Relaxed structures from a DFT study of Bi on Ge's site next to Bi on Ge's site in Ge (Fd-3m)

They can include metastable forms and reference structures, such as a clean host or a free molecule. Learned potentials proposed many of the starting structures, and made any amorphous part.

A periodic cell (Bi2Ge254, charge +2), relaxed in HSE06:
256
Lattice="-11.372 11.372 11.372 11.372 -11.372 11.372 11.372 11.372 -11.372" pbc="T T T"
Ge 9.786 12.621 -9.778
Ge 11.389 11.31 -8.466
Ge 8.483 14.232 -8.467
Ge 12.79 7.104 -7.106
Ge 9.939 9.91 -7.067
Ge 7.075 12.781 -7.072
Ge 8.532 5.684 -5.685
Ge 5.692 8.533 -5.689
Ge 11.376 8.506 -5.663
Ge 8.528 11.368 -5.673
Ge 5.668 14.22 -5.665
Ge 12.789 4.265 -4.266
Ge 4.273 7.111 -4.268
Ge 9.948 7.095 -4.251
Ge 15.628 7.113 -4.27
Ge 7.106 9.948 -4.257
Ge 12.79 9.949 -4.261
Ge 4.255 12.794 -4.253
Ge 9.947 12.789 -4.254
Ge 7.105 15.634 -4.257
Ge 4.267 18.472 -4.266
Ge 5.699 5.694 -2.85
Ge 2.875 8.564 -2.856
Ge 8.533 2.846 -2.841
Ge 11.372 5.68 -2.837
Ge 17.037 5.685 -2.841
Ge 8.532 8.529 -2.841
Ge 14.211 8.53 -2.84
Ge 5.695 11.384 -2.843
Ge 2.838 14.218 -2.837
Ge 2.847 19.888 -2.844
Ge 12.789 1.423 -1.419
Ge 4.295 4.263 -1.42
Ge 9.951 4.263 -1.42
Ge 15.614 4.267 -1.424
Ge 7.114 7.11 -1.419
Ge 12.789 7.109 -1.422
Ge 1.467 7.17 -1.404
Ge 4.282 9.971 -1.417
Ge 9.951 9.95 -1.42
Ge 1.42 12.798 -1.419
Ge 7.112 12.799 -1.419
Ge 4.264 15.635 -1.421
Ge 1.425 18.469 -1.425
Ge 8.533 -0.002 0.001
Ge 5.707 2.84 0.003
Ge 11.371 2.845 -0.002
Ge 17.027 2.844 -0.001
Ge 2.905 5.732 -0.017
Ge 8.533 5.685 -0.002
Ge 14.204 5.69 0.003
Ge 5.706 8.547 -0.004
Ge 11.37 8.529 0
Ge 2.845 11.379 -0.002
Ge 8.534 11.377 -0.003
Ge 5.685 14.216 -0.001
Ge 2.844 17.054 0.001
Ge 0.002 19.879 0.003
Bi 0.126 2.717 0.127
Ge 12.79 -1.421 1.42
Ge 4.285 1.423 1.42
Ge 9.95 1.428 1.415
Ge 15.623 1.414 1.429
Ge 7.117 4.268 1.426
Ge 12.789 4.262 1.42
Ge 4.299 7.14 1.435
Ge 9.953 7.103 1.416
Ge 15.624 7.112 1.423
Ge 1.428 9.964 1.429
Ge 7.119 9.96 1.421
Ge -1.419 12.798 1.42
Ge 4.264 12.797 1.42
Ge 1.415 15.637 1.415
Ge -1.425 18.469 1.426
Ge 4.265 18.476 1.419
Ge 1.42 21.302 1.42
Ge 18.417 4.247 1.467
Ge -1.404 7.17 1.467
Ge 1.593 4.429 1.594
Ge 8.531 -2.841 2.839
Ge 5.694 -0.005 2.849
Ge 11.374 0.013 2.83
Ge 17.049 -0.003 2.847
Ge 8.533 2.842 2.845
Ge 14.208 2.845 2.845
Ge 5.698 5.687 2.847
Ge 11.369 5.681 2.838
Ge 2.846 8.538 2.847
Ge 8.529 8.52 2.831
Ge 14.207 8.532 2.845
Ge -0.003 11.379 2.845
Ge 5.683 11.371 2.836
Ge 11.369 11.37 2.836
Ge -2.838 14.218 2.838
Ge 2.829 14.213 2.83
Ge 8.524 14.212 2.833
Ge 0 17.053 2.845
Ge 5.684 17.055 2.839
Ge -2.845 19.888 2.847
Ge 2.848 19.893 2.849
Ge 2.905 2.825 2.906
Ge -0.018 5.732 2.906
Ge 17.023 5.699 2.876
Ge -2.856 8.564 2.876
Ge 9.946 -1.398 4.241
Ge 9.955 9.932 4.244
Ge 4.24 15.641 4.241
Ge 4.264 -1.421 4.265
Ge 15.63 -1.425 4.268
Ge 1.42 1.423 4.285
Ge 7.111 1.424 4.266
Ge 12.79 1.424 4.264
Ge -1.42 4.263 4.296
Ge 4.304 4.276 4.305
Ge 9.952 4.264 4.265
Ge 15.616 4.26 4.283
Ge -4.268 7.111 4.274
Ge 1.434 7.14 4.3
Ge 7.115 7.109 4.267
Ge 12.793 7.096 4.255
Ge -1.417 9.971 4.283
Ge 4.268 9.957 4.268
Ge -4.253 12.794 4.256
Ge 1.419 12.797 4.264
Ge 7.103 12.792 4.252
Ge -1.422 15.635 4.265
Ge -4.266 18.472 4.268
Ge 11.382 -2.802 5.646
Ge 5.645 14.204 5.646
Ge 5.686 -2.843 5.686
Ge 2.848 -0.006 5.695
Ge 8.532 0.004 5.685
Ge 14.216 0.008 5.683
Ge 0.002 2.84 5.708
Ge 5.709 2.839 5.71
Ge 11.371 2.845 5.686
Ge -2.851 5.693 5.699
Ge 2.847 5.687 5.699
Ge 8.53 5.683 5.687
Ge 14.203 5.686 5.695
Ge -5.69 8.533 5.692
Ge -0.005 8.547 5.707
Ge 5.682 8.523 5.683
Ge 11.367 8.508 5.668
Ge 8.516 11.339 5.651
Ge -2.843 11.384 5.695
Ge 2.835 11.371 5.683
Ge -5.666 14.22 5.668
Ge -0.002 14.215 5.686
Ge 2.839 17.055 5.685
Ge 9.932 -4.202 7.045
Ge 9.968 12.748 7.045
Ge 7.044 15.654 7.045
Ge 7.102 -1.413 7.102
Ge 12.794 -1.409 7.103
Ge 4.266 1.424 7.111
Ge 9.949 1.426 7.106
Ge 1.426 4.268 7.118
Ge 7.12 4.267 7.121
Ge 12.788 4.262 7.112
Ge -1.42 7.11 7.115
Ge 4.267 7.109 7.115
Ge 9.952 7.101 7.106
Ge -4.257 9.948 7.106
Ge 7.104 9.941 7.104
Ge 12.806 9.915 7.075
Ge 1.421 9.96 7.12
Ge -7.073 12.781 7.075
Ge -1.419 12.799 7.113
Ge 4.252 12.793 7.103
Ge -4.258 15.634 7.106
Ge 11.537 -5.513 8.357
Ge 8.356 14.05 8.356
Ge 8.53 -2.822 8.531
Ge 0.001 -0.002 8.534
Ge 5.684 0.004 8.532
Ge 11.375 0.011 8.525
Ge -2.842 2.846 8.533
Ge 2.844 2.842 8.534
Ge 8.535 2.843 8.535
Ge -5.686 5.684 8.533
Ge -0.003 5.685 8.533
Ge 5.686 5.683 8.531
Ge 11.369 5.682 8.53
Ge -2.842 8.529 8.533
Ge 2.831 8.52 8.529
Ge 8.521 8.516 8.522
Ge 5.65 11.339 8.516
Ge 11.354 11.31 8.484
Ge -5.674 11.368 8.528
Ge -0.003 11.377 8.535
Ge -8.467 14.232 8.484
Ge 2.832 14.212 8.525
Bi 9.822 -6.979 9.822
Ge -9.779 12.622 9.786
Ge 7.045 -4.202 9.933
Ge 4.241 -1.398 9.946
Ge 9.947 -1.4 9.948
Ge 7.105 1.426 9.95
Ge -4.252 7.095 9.949
Ge -7.068 9.91 9.94
Ge -4.255 12.789 9.948
Ge 1.415 1.428 9.951
Ge -1.42 4.263 9.952
Ge 4.264 4.264 9.952
Ge 9.952 4.264 9.952
Ge 1.416 7.103 9.953
Ge 7.105 7.101 9.953
Ge 4.243 9.932 9.955
Ge 9.951 9.919 9.952
Ge -1.421 9.95 9.951
Ge 7.045 12.748 9.968
Ge 5.645 -2.803 11.383
Ge 11.37 -2.812 11.371
Ge 2.83 0.013 11.374
Ge 8.524 0.01 11.375
Ge -0.002 2.845 11.371
Ge 5.685 2.844 11.372
Ge 11.37 2.844 11.37
Ge -2.837 5.68 11.372
Ge 2.838 5.681 11.37
Ge 8.53 5.682 11.37
Ge -5.663 8.506 11.376
Ge -0.001 8.529 11.371
Ge 5.667 8.508 11.368
Ge -8.467 11.309 11.39
Ge 8.483 11.31 11.355
Ge 2.836 11.37 11.37
Ge 8.357 -5.514 11.537
Ge 1.419 -1.421 12.79
Ge 7.103 -1.409 12.795
Ge -1.419 1.423 12.79
Ge 4.264 1.423 12.79
Ge -4.267 4.266 12.789
Ge 1.42 4.262 12.79
Ge 7.112 4.262 12.788
Ge -1.423 7.11 12.789
Ge 4.255 7.096 12.794
Ge -4.261 9.949 12.791
Ge 7.074 9.915 12.807
Ge 5.683 0.008 14.217
Ge 2.845 2.845 14.208
Ge 0.003 5.691 14.205
Ge 5.695 5.686 14.203
Ge 2.844 8.532 14.208
Ge 4.268 -1.425 15.631
Ge 1.428 1.414 15.624
Ge -1.425 4.267 15.615
Ge 4.282 4.26 15.616
Ge -4.27 7.113 15.629
Ge 1.422 7.112 15.624
Ge 2.846 -0.004 17.049
Ge -0.002 2.845 17.027
Ge -2.842 5.685 17.038
Ge 2.875 5.699 17.023
Ge 1.467 4.247 18.417

A periodic cell (Bi2Ge254), relaxed in HSE06:
256
Lattice="-11.372 11.372 11.372 11.372 -11.372 11.372 11.372 11.372 -11.372" pbc="T T T"
Ge 7.107 7.1 -7.101
Ge 9.951 9.949 -7.105
Ge 7.118 12.769 -7.066
Ge 8.526 5.681 -5.683
Ge 5.687 8.513 -5.669
Ge 11.372 8.529 -5.685
Ge 8.546 11.363 -5.658
Ge 5.683 14.213 -5.676
Ge 7.105 4.262 -4.261
Ge 18.475 4.261 -4.253
Ge 4.265 7.098 -4.255
Ge 9.945 7.11 -4.266
Ge 7.107 9.945 -4.256
Ge 4.262 12.792 -4.257
Ge 2.842 2.844 -2.845
Ge 8.527 2.843 -2.841
Ge 5.684 5.682 -2.838
Ge 11.364 5.689 -2.845
Ge 2.844 8.528 -2.842
Ge 8.526 8.527 -2.837
Ge 5.686 11.37 -2.839
Ge 2.841 14.216 -2.839
Ge 15.411 4.418 -1.574
Ge 7.107 1.425 -1.417
Ge 4.262 4.265 -1.421
Ge 9.947 4.266 -1.422
Ge 1.423 7.11 -1.422
Ge 7.105 7.105 -1.418
Ge 12.759 7.142 -1.427
Ge 4.264 9.951 -1.42
Ge 9.935 9.967 -1.423
Ge 1.421 12.794 -1.42
Ge 7.103 12.797 -1.421
Ge 4.267 15.633 -1.421
Ge 1.437 18.464 -1.423
Bi 17.789 3.574 -0.731
Ge 2.842 0.003 0.001
Ge 8.525 -0.002 0
Ge 0.006 2.849 -0.005
Ge 5.685 2.848 -0.004
Ge 11.362 2.841 0.003
Ge 2.842 5.688 0
Ge 8.527 5.685 0.001
Ge 14.14 5.734 0.032
Ge 5.685 8.529 0.001
Ge 0.046 8.576 -0.002
Ge 11.35 8.554 -0.002
Ge 2.861 11.391 0.001
Ge 8.52 11.381 0.002
Ge 0 14.215 0
Ge 5.69 14.22 0.001
Ge 2.851 17.049 0.002
Ge 0.025 19.88 -0.002
Bi 15.839 1.625 1.219
Ge 1.422 -1.421 1.42
Ge 7.106 -1.421 1.422
Ge -1.412 1.425 1.419
Ge 4.263 1.432 1.411
Ge 9.943 1.42 1.424
Ge 1.423 4.269 1.424
Ge 7.107 4.261 1.419
Ge 12.752 4.276 1.446
Ge 4.264 7.108 1.421
Ge 9.939 7.118 1.415
Ge -1.343 7.187 1.446
Ge 1.45 9.98 1.426
Ge 7.102 9.955 1.421
Ge -1.422 12.794 1.421
Ge 4.275 12.804 1.423
Ge 1.425 15.632 1.421
Ge -1.412 18.469 1.415
Ge 2.842 -2.84 2.84
Ge 8.528 -2.844 2.842
Ge 0.001 -0.002 2.845
Ge 5.685 0.019 2.825
Ge 11.363 -0.001 2.845
Ge 2.842 2.843 2.841
Ge 8.525 2.844 2.845
Ge 5.684 5.678 2.835
Ge 2.846 8.532 2.844
Ge 8.521 8.529 2.836
Ge 0.002 11.376 2.844
Ge 5.685 11.375 2.844
Ge 2.845 14.215 2.844
Ge -0.001 17.051 2.836
Ge 17.099 -0.072 2.915
Ge -2.796 2.812 2.918
Ge 14.143 2.885 2.915
Ge 0.015 5.695 2.854
Ge 11.344 5.704 2.853
Ge -2.835 8.545 2.854
Ge -2.826 19.874 2.853
Ge 4.26 -1.392 4.236
Ge 7.108 7.092 4.249
Ge -1.438 15.638 4.249
Ge 7.107 -4.262 4.263
Ge 12.79 -4.268 4.268
Ge 9.947 -1.424 4.268
Ge 15.627 -1.45 4.293
Ge 1.422 1.424 4.265
Ge 7.106 1.422 4.265
Ge 12.764 1.413 4.293
Ge -1.388 4.27 4.298
Ge 4.265 4.26 4.261
Ge 9.942 4.265 4.271
Ge 15.611 4.276 4.306
Ge -4.259 7.142 4.298
Ge 1.433 7.109 4.274
Ge 12.791 7.109 4.267
Ge 9.951 9.942 4.253
Ge -1.421 9.963 4.274
Ge 4.266 9.951 4.264
Ge 1.421 12.796 4.264
Ge 7.111 12.792 4.263
Ge 4.262 15.641 4.263
Ge 1.412 18.481 4.253
Ge 5.688 -2.796 5.64
Ge 8.525 -5.69 5.689
Ge 14.216 -5.686 5.688
Ge 11.369 -2.845 5.689
Ge 2.842 0.004 5.684
Ge 8.528 0.002 5.688
Ge 14.213 -0.001 5.695
Ge 0.024 2.846 5.708
Ge 5.685 2.843 5.686
Ge 11.355 2.845 5.703
Ge -2.841 5.688 5.693
Ge 2.85 5.679 5.687
Ge 8.523 5.684 5.689
Ge 14.205 5.704 5.714
Ge -0.001 8.529 5.686
Ge 5.688 8.508 5.661
Ge 11.371 8.53 5.687
Ge -5.684 8.554 5.708
Ge -2.851 11.38 5.687
Ge 2.84 11.37 5.685
Ge 8.537 11.362 5.671
Ge -5.687 14.215 5.686
Ge -0.022 14.218 5.661
Ge 5.691 14.221 5.68
Ge 2.832 17.067 5.671
Ge 4.239 -4.185 7.029
Ge 12.795 -7.107 7.105
Ge 9.947 -4.267 7.111
Ge 1.412 -1.409 7.107
Ge 7.107 -1.419 7.105
Ge 12.79 -1.424 7.111
Ge -1.412 1.429 7.119
Ge 4.265 1.422 7.108
Ge 9.941 1.423 7.117
Ge -4.264 4.266 7.111
Ge 1.437 4.266 7.123
Ge 7.104 4.263 7.111
Ge 12.787 4.265 7.116
Ge -7.101 7.118 7.119
Ge -1.42 7.11 7.113
Ge 4.271 7.097 7.098
Ge 9.952 7.103 7.106
Ge 1.419 9.949 7.107
Ge 7.113 9.917 7.074
Ge -4.264 9.967 7.123
Ge -7.108 12.795 7.108
Ge -1.433 12.801 7.098
Ge 4.267 12.796 7.098
Ge 1.387 15.642 7.074
Ge 5.63 -5.6 8.444
Ge 11.369 -5.69 8.533
Ge 2.832 -2.827 8.521
Ge 8.525 -2.845 8.533
Ge -0.001 0.008 8.537
Ge 5.686 0 8.527
Ge 11.37 0.002 8.53
Ge -2.845 2.843 8.531
Ge 2.851 2.842 8.538
Ge 8.524 2.842 8.534
Ge -5.687 5.685 8.531
Ge -0.003 5.681 8.532
Ge 5.685 5.685 8.531
Ge 11.369 5.684 8.535
Ge -8.522 8.529 8.537
Ge -2.849 8.527 8.532
Ge 2.833 8.502 8.512
Ge 8.531 8.522 8.527
Ge 5.654 11.298 8.482
Ge -5.688 11.381 8.538
Ge -0.028 11.363 8.512
Ge 2.768 14.184 8.482
Ge 7.26 12.569 9.797
Ge 4.262 -1.419 9.947
Ge 4.239 9.91 9.94
Ge 9.984 9.917 9.945
Ge -9.949 12.792 9.947
Ge 1.38 12.769 9.94
Ge 9.939 -7.111 9.955
Ge 7.103 -4.275 9.955
Ge 9.953 -1.419 9.95
Ge 1.425 1.423 9.956
Ge 7.107 1.42 9.951
Ge -1.425 4.262 9.953
Ge 4.267 4.265 9.955
Ge 9.947 4.263 9.954
Ge -4.268 7.105 9.953
Ge 1.415 7.099 9.951
Ge 7.108 7.104 9.95
Ge -1.43 9.945 9.951
Ge -7.107 9.955 9.956
Ge 2.771 11.3 11.331
Ge 8.614 -5.6 11.428
Ge 5.691 -2.836 11.367
Ge 2.845 0 11.373
Ge 8.531 0 11.372
Ge 0 2.843 11.373
Ge 5.69 2.843 11.368
Ge -2.848 5.682 11.374
Ge 2.84 5.683 11.372
Ge 8.527 5.685 11.373
Ge -5.687 8.529 11.373
Ge -0.017 8.513 11.371
Ge 5.683 8.52 11.375
Ge 8.576 11.298 11.404
Ge 4.267 -4.254 12.791
Ge 1.421 -1.42 12.792
Ge 7.111 -1.419 12.796
Ge -1.422 1.423 12.794
Ge 4.275 1.42 12.783
Ge -4.265 4.265 12.796
Ge 1.421 4.264 12.794
Ge 7.103 4.265 12.791
Ge -7.107 7.108 12.794
Ge -1.431 7.099 12.793
Ge 4.262 7.101 12.796
Ge 1.393 9.922 12.803
Ge 7.118 9.91 12.818
Ge 7.26 -6.954 13.019
Ge 2.841 -2.841 14.217
Ge 0.002 0 14.212
Ge 5.685 0 14.213
Ge -2.841 2.844 14.216
Ge 2.861 2.843 14.197
Ge 8.52 2.842 14.207
Ge -5.686 5.688 14.216
Ge -0.002 5.686 14.214
Ge 5.686 5.683 14.217
Ge 2.841 8.521 14.217
Ge 5.654 -5.638 14.29
Ge 4.266 -1.42 15.637
Ge 1.45 1.418 15.608
Ge 7.102 1.423 15.633
Ge -1.419 4.265 15.635
Ge 4.264 4.264 15.637
Ge 0.046 2.846 17.012
Ge 2.846 0 17.056
Ge -1.343 1.397 18.4
Ge 1.433 -1.43 18.479
Ge -2.758 2.788 19.816
Ge 0.015 -0.01 19.893

A periodic cell (Bi2Ge254, charge +2), relaxed in r2SCAN:
256
Lattice="-11.352 11.352 11.352 11.352 -11.352 11.352 11.352 11.352 -11.352" pbc="T T T"
Ge 9.763 12.594 -9.756
Ge 14.195 8.506 -8.508
Ge 11.368 11.287 -8.449
Ge 8.466 14.207 -8.45
Ge 12.768 7.091 -7.093
Ge 9.921 9.891 -7.053
Ge 7.06 12.758 -7.058
Ge 8.517 5.674 -5.675
Ge 5.682 8.518 -5.679
Ge 11.355 8.489 -5.651
Ge 8.512 11.347 -5.663
Ge 5.656 14.195 -5.654
Ge 12.766 4.258 -4.258
Ge 4.266 7.099 -4.261
Ge 15.6 7.101 -4.262
Ge 12.768 9.932 -4.253
Ge 4.259 18.439 -4.258
Ge 9.93 7.081 -4.243
Ge 7.093 9.93 -4.249
Ge 4.247 12.771 -4.244
Ge 9.929 12.767 -4.246
Ge 7.092 15.607 -4.25
Ge 2.872 8.551 -2.851
Ge 8.517 2.841 -2.836
Ge 5.689 5.683 -2.845
Ge 11.352 5.669 -2.831
Ge 17.007 5.674 -2.836
Ge 8.517 8.513 -2.836
Ge 14.186 8.515 -2.835
Ge 5.685 11.365 -2.837
Ge 2.832 14.193 -2.832
Ge 2.842 19.853 -2.839
Ge 12.766 1.421 -1.416
Ge 4.288 4.256 -1.417
Ge 9.933 4.255 -1.417
Ge 15.587 4.26 -1.421
Ge 7.101 7.097 -1.417
Ge 12.766 7.097 -1.42
Ge 1.466 7.159 -1.402
Ge 9.933 9.933 -1.417
Ge 4.275 9.955 -1.414
Ge 1.417 12.775 -1.416
Ge 7.1 12.777 -1.416
Ge 4.257 15.608 -1.418
Ge 1.423 18.437 -1.422
Ge 8.518 -0.002 0.001
Ge 5.697 2.835 0.003
Ge 11.35 2.84 -0.002
Ge 16.996 2.839 -0.001
Ge 2.901 5.723 -0.016
Ge 8.517 5.674 -0.003
Ge 14.179 5.68 0.004
Ge 5.697 8.533 -0.004
Ge 11.35 8.514 0
Ge 2.839 11.359 -0.002
Ge 8.519 11.357 -0.003
Ge 5.675 14.191 -0.001
Ge 2.839 17.024 0.001
Ge 0.002 19.844 0.003
Bi 0.131 2.706 0.132
Ge 12.767 -1.418 1.417
Ge 4.277 1.42 1.418
Ge 9.932 1.426 1.413
Ge 15.595 1.411 1.427
Ge 7.105 4.26 1.424
Ge 12.766 4.254 1.418
Ge 4.293 7.129 1.432
Ge 9.935 7.09 1.413
Ge 15.595 7.1 1.421
Ge 1.426 9.946 1.427
Ge 7.107 9.943 1.419
Ge -1.417 12.775 1.418
Ge 4.256 12.775 1.417
Ge 1.412 15.609 1.413
Ge -1.423 18.437 1.424
Ge 4.258 18.443 1.417
Ge 1.417 21.265 1.418
Ge 18.382 4.24 1.466
Ge -1.403 7.159 1.466
Ge 1.596 4.427 1.596
Ge 8.516 -2.837 2.835
Ge 5.683 -0.006 2.844
Ge 11.353 0.014 2.825
Ge 17.018 -0.004 2.842
Ge 8.518 2.837 2.84
Ge 14.182 2.84 2.84
Ge 5.688 5.677 2.843
Ge 11.349 5.67 2.833
Ge 2.841 8.523 2.842
Ge 8.514 8.504 2.826
Ge 14.181 8.517 2.84
Ge 11.349 11.35 2.831
Ge -0.003 11.359 2.84
Ge 5.673 11.35 2.83
Ge -2.833 14.193 2.833
Ge 2.824 14.188 2.825
Ge 8.509 14.187 2.828
Ge 0 17.024 2.84
Ge 5.674 17.025 2.835
Ge -2.84 19.853 2.843
Ge 2.902 2.822 2.903
Ge -0.017 5.723 2.902
Ge 16.99 5.689 2.872
Ge -2.852 8.551 2.872
Ge 7.089 -4.251 4.249
Ge 9.928 -1.395 4.233
Ge 12.77 7.082 4.248
Ge 9.937 9.914 4.236
Ge -4.245 12.771 4.247
Ge 7.09 12.77 4.244
Ge 4.232 15.613 4.233
Ge 4.256 -1.419 4.257
Ge 15.602 -1.423 4.261
Ge 1.417 1.42 4.278
Ge 7.098 1.422 4.259
Ge 12.767 1.421 4.257
Ge -1.418 4.256 4.288
Ge 4.298 4.268 4.299
Ge 9.934 4.256 4.257
Ge 15.587 4.252 4.276
Ge -4.261 7.099 4.267
Ge 1.432 7.129 4.294
Ge 7.102 7.097 4.26
Ge 4.26 9.939 4.261
Ge -1.415 9.955 4.276
Ge 1.416 12.775 4.257
Ge -1.419 15.608 4.257
Ge -4.259 18.439 4.26
Ge 11.362 -2.796 5.634
Ge 8.5 11.318 5.639
Ge 5.633 14.179 5.634
Ge 5.676 -2.838 5.676
Ge 2.843 -0.006 5.684
Ge 8.516 0.004 5.675
Ge 14.191 0.008 5.674
Ge 0.002 2.835 5.698
Ge 5.7 2.834 5.701
Ge 11.351 2.839 5.676
Ge -2.846 5.683 5.689
Ge 2.842 5.677 5.689
Ge 8.515 5.672 5.677
Ge 14.177 5.676 5.686
Ge -5.68 8.518 5.682
Ge -0.005 8.533 5.698
Ge 5.672 8.508 5.673
Ge 11.347 8.492 5.657
Ge -2.838 11.365 5.686
Ge 2.829 11.35 5.674
Ge -5.655 14.195 5.657
Ge -0.002 14.191 5.676
Ge 2.834 17.025 5.675
Ge 9.916 -4.192 7.031
Ge 9.949 12.724 7.031
Ge 7.03 15.625 7.031
Ge 7.089 -1.411 7.09
Ge 12.772 -1.406 7.091
Ge 4.258 1.422 7.099
Ge 9.931 1.423 7.093
Ge 1.423 4.26 7.106
Ge 7.108 4.259 7.109
Ge 12.764 4.254 7.101
Ge -1.417 7.097 7.102
Ge 4.259 7.096 7.103
Ge 9.934 7.088 7.093
Ge -4.25 9.93 7.094
Ge 1.418 9.943 7.108
Ge 7.091 9.923 7.091
Ge 12.784 9.896 7.061
Ge -7.059 12.758 7.061
Ge -1.417 12.777 7.1
Ge 4.243 12.77 7.091
Ge -4.251 15.607 7.093
Ge 11.521 -5.499 8.337
Ge 8.336 14.02 8.337
Ge 8.515 -2.818 8.516
Ge 0 -0.002 8.519
Ge 5.674 0.004 8.517
Ge 11.355 0.01 8.51
Ge -2.837 2.841 8.518
Ge 2.839 2.837 8.519
Ge 8.52 2.838 8.521
Ge -5.676 5.674 8.518
Ge -0.003 5.674 8.518
Ge 5.676 5.672 8.516
Ge 11.349 5.672 8.516
Ge -2.837 8.513 8.518
Ge 2.825 8.504 8.515
Ge 8.506 8.501 8.507
Ge -5.664 11.347 8.513
Ge 5.639 11.318 8.501
Ge 11.335 11.288 8.467
Ge -0.003 11.357 8.52
Ge -8.451 14.207 8.467
Ge 2.827 14.187 8.51
Bi 9.8 -6.963 9.801
Ge -9.757 12.594 9.764
Ge 7.03 -4.192 9.917
Ge 4.232 -1.394 9.929
Ge 9.93 -1.397 9.93
Ge 1.412 1.426 9.933
Ge 7.093 1.423 9.932
Ge -1.418 4.255 9.934
Ge 4.257 4.256 9.934
Ge 9.934 4.256 9.935
Ge -4.244 7.081 9.931
Ge 1.412 7.09 9.936
Ge 7.092 7.088 9.935
Ge -7.054 9.891 9.922
Ge -1.418 9.933 9.934
Ge 4.235 9.914 9.938
Ge 9.934 9.902 9.935
Ge -4.247 12.767 9.93
Ge 7.03 12.724 9.95
Ge 2.832 5.67 11.349
Ge 8.515 5.672 11.349
Ge 5.656 8.492 11.348
Ge 8.466 11.288 11.336
Ge 5.633 -2.796 11.363
Ge 11.35 -2.807 11.351
Ge 2.824 0.014 11.354
Ge 8.509 0.01 11.355
Ge -0.003 2.84 11.351
Ge 5.675 2.839 11.352
Ge 11.349 2.839 11.35
Ge -2.832 5.669 11.352
Ge -5.652 8.489 11.356
Ge -0.001 8.514 11.351
Ge -8.45 11.287 11.368
Ge 2.83 11.35 11.35
Ge 8.336 -5.499 11.522
Ge 1.416 -1.418 12.767
Ge 7.09 -1.406 12.773
Ge -1.417 1.421 12.767
Ge 4.256 1.421 12.767
Ge -4.259 4.258 12.767
Ge 1.417 4.254 12.767
Ge 7.1 4.254 12.765
Ge -1.421 7.097 12.767
Ge 4.247 7.082 12.771
Ge -4.254 9.931 12.768
Ge 7.06 9.896 12.784
Ge 5.673 0.008 14.192
Ge 2.839 2.84 14.183
Ge 0.003 5.68 14.18
Ge 5.685 5.676 14.178
Ge 2.839 8.517 14.182
Ge 4.26 -1.423 15.603
Ge 1.426 1.411 15.596
Ge -1.422 4.26 15.587
Ge 4.276 4.252 15.587
Ge 1.42 7.099 15.596
Ge 2.841 -0.004 17.019
Ge -0.002 2.839 16.997
Ge -2.837 5.674 17.008
Ge 2.872 5.689 16.991
Ge 1.466 4.24 18.383
